Calculated properties

monoclinic ordered Na0.5Li1.5SrTe2 (Cm) by PBEsol => K_0 30 GPa